DFT-PBEsol gives a 2-atom Ta nanocluster on the CH3-capped Si(111) surface, one CH3 per top Si atom (prior to any reaction with the substrate) (remark: the same calculation in r2SCAN+rVV10 missed its lab check; may include a change of the surface itself; rests on an intact structure that is metastable against reacting with the surface; a lower structure may have been missed) an energy of the heaped or upright form less the flat-lying form of -0.90 eV.

DFT-PBEsol predicts that a cluster of 6 Ru atoms on a WS2 monolayer (prior to any reaction with the substrate) (remark: the same calculation in r2SCAN+rVV10 missed its lab check; its magnetic state differs between methods; the flat form isn't level) has an energy of the heaped or upright form less the flat-lying form of -1.54 eV.

rev-vdW-DF2 gives a 6-atom Cu cluster on bare AlN(10-10) (unreacted with the surface) (remark: the same calculation in r2SCAN+rVV10 missed its lab check; the flat form isn't level) an energy of the heaped or upright form less the flat-lying form of 0.15 eV.

HSE06+D3(BJ)//r2SCAN+rVV10 predicts that Sn_2/α-cristobalite SiO2(101), F coverage 4.9 per nm² (prior to any reaction with the substrate) (remark: the same calculation in r2SCAN+rVV10 missed its lab check; the flat form isn't level) has an energy of the heaped or upright form less the flat-lying form of 0.03 eV.

DFT-PBEsol gives Mo_5/NH-TiN(111) (full NH layer on the next N sites) (prior to any reaction with the substrate) (remark: the same calculation in r2SCAN+rVV10 missed its lab check; rests on an intact structure that is metastable against reacting with the surface; an idealized termination) an energy of the heaped or upright form less the flat-lying form of -3.95 eV.

r2SCAN+rVV10 predicts that Bi_6 cluster on the clean α-Al2O3(0001) surface (prior to any reaction with the substrate) (remark: this method missed its lab check; the flat form isn't level) has an energy of the heaped or upright form less the flat-lying form of -0.58 eV.

rev-vdW-DF2 gives Ti3 on S-deficient monolayer MoS2 (freestanding, one S vacancy per 16 top S sites) (prior to any reaction with the substrate) (remark: the same calculation in r2SCAN+rVV10 missed its lab check; only one of the forms has an atom in the vacancy; the heaped form may be barely stable, or a saddle; the flat form isn't level) an energy of the heaped or upright form less the flat-lying form of 3.05 eV.

DFT-PBEsol predicts that Zn_5/m-HfO2(-111) (clean surface) (prior to any reaction with the substrate) (remark: the same calculation in r2SCAN+rVV10 missed its lab check; the flat form isn't level) has an energy of the heaped or upright form less the flat-lying form of -0.24 eV.